Q: What does RPBE give for a single Mn adatom at a close-packed step of Pt(100) (remark: the same calculation in r2SCAN+rVV10 missed its lab check on metal adatoms)?
A: The E_ad at the lower side of the step edge (isolated-atom reference, negative = stable) is -4.297 eV.